Computed values

[DFT (r2SCAN)] Al₃B₅N₈ (Cm), +1% uniaxial strain along [100]: V/N = 7.6 Å3/atom
[PET-OMat-S (machine-learned potential)] PtCo₃SiS₂ (R3̄m): V/N = 13.4 Å3/atom
[DFT (r2SCAN)] Cu₂ZnZrSe₄ (I4̄2m): V/N = 23.1 Å3/atom
[DFT-PBE] CdZnO2 (R-3m): V/N = 11.9 Å3/atom
[DFT-PBE] TiTaO₄ (I4̄m2), -1.5% uniaxial strain along [100]: V/N = 12.7 Å3/atom
[MACE-MPA-0 (machine-learned potential)] ordered Ba₀.₅Sr₀.₅TiO₃ (Fm3̄m), -1.5% biaxial strain in the (111) plane: V/N = 12.4 Å3/atom
[DFT (r2SCAN)] ordered Ta₀.₅Nb₀.₅Ru₃ (P4/mmm): V/N = 14.6 Å3/atom
[PET-MAD-S 1.6 (machine-learned potential)] Li₂Sr₂Mg₂O₅ (P3̄m1): V/N = 11.7 Å3/atom